First-principles data

compound	system	method	remark	E_vac − E_CBM(bulk) averaged over both faces [eV]
free-standing (100) slab of tetragonal (P42/nmc) HfO2 with 8 cation layers	indices referred to a 3.6 × 3.6 × 5.2 Å cell, 1 O adsorbed as peroxide per 37 Å² surface cell on each side	HSE06 on r²SCAN+rVV10 geometries	not checked against measurements; it may have no barrier to the lower form; only metastable; the k-mesh can miss a band edge	1.53
free-standing (110) slab of tetragonal (P42/nmc) Hf0.5Zr0.5O2 with 6 cation layers	indexed on a 3.6 × 3.6 × 5.2 Å cell, Hf and Zr in alternate planes, 2×1 cell, bare, held to its symmetry	HSE06 on r²SCAN+rVV10 geometries	not checked against measurements; keeps its phase only while its symmetry is held; the k-mesh can miss a band edge	2.95
isolated slab with 6 metal-atom layers built from bulk antipolar Pbca ZrO2 in the (010) orientation	orientation given for a 10.1 × 5.3 × 5.1 Å bulk cell, uncapped film at its equilibrium in-plane lattice constants, areas referred to the as-cut film	one-shot HSE06 on r²SCAN+rVV10 orbitals and geometries	not checked against measurements; the k-mesh can miss a band edge	4.13